Computed values

According to GGA-PBEsol, Mo substituting for Ta (site 1 of 3) in TiTa3Nb2C3 [P3m1] (1 in 12) has a density of states N(E) averaged over approximately EF ± 0.4 eV of 0.515 states/eV per atom.
According to GGA-PBEsol, a neutral missing tungsten atom (v_W) (next to 3 Ag and 9 Al) in Al₈CuAgW₂ [P312] (36-atom cell) has a density of states N(E) averaged over approximately EF ± 0.4 eV of 0.453 states/eV per atom.
At the LAK level, RhNiZn2 [Fm-3m] shows a density of states N(E) averaged over approximately EF ± 0.4 eV of 0.351 states/eV per atom.
At the r²SCAN level, AgAuHf [P4/nmm] shows a density of states N(E) averaged over approximately EF ± 0.4 eV of 0.383 states/eV per atom.
At the GFN1-xTB (tight binding) level, a neutral missing sulfur atom (v_S) (site 6 of 7) in W₃NbS₇Se [Cm] (24-atom cell) shows a density of states N(E) averaged over approximately EF ± 0.4 eV of 0.198 states/eV per atom.
At the rSCAN level, Ga₄Rh₄Zr₃HfMg₄ [P-43m] shows a density of states N(E) averaged over approximately EF ± 0.4 eV of 0.419 states/eV per atom.
According to HSE, lead substituting for bismuth (Pb_Bi) in BiAg₅Mg₄ [P4/mmm] (1 in 4) (remark: doubtful) has a density of states N(E) averaged over approximately EF ± 0.4 eV of 0.232 states/eV per atom.
According to OFR2, mercury substituting for zinc (Hg_Zn) in AlZn₂Sr₄Si₅ [P-6m2] (1 in 6) (remark: doubtful: the cells may differ in a second way, such as a distortion that only some of them made, so their differences needn't come from the stated change) has a density of states N(E) averaged over approximately EF ± 0.4 eV of 0.377 states/eV per atom.
At the r2SCAN+SOC level, neutral antisite phosphorus on the niobium sublattice (P_Nb) (site 2 of 5) in Nb₅Ta₃P₈ [Cm] (32-atom cell) shows a density of states N(E) averaged over approximately EF ± 0.4 eV of 0.322 states/eV per atom.
At the LDA level, bismuth substituting for antimony (Bi_Sb) in AuZr₃Hf₃Sb₂ [P31m] (1 in 6) shows a density of states N(E) averaged over approximately EF ± 0.4 eV of 0.681 states/eV per atom.
At the r2SCAN+D3(BJ) level, neutral antisite rhodium on the zinc sublattice (Rh_Zn) in Zn₄Pt₂Rh [I4/mmm] (28-atom cell) shows a density of states N(E) averaged over approximately EF ± 0.4 eV of 0.344 states/eV per atom.
At the r²SCAN level, C substituting for N (next to 6 Nb) in HfTa2Nb3N6 [P-6m2] (1 in 24) shows a density of states N(E) averaged over approximately EF ± 0.4 eV of 0.243 states/eV per atom.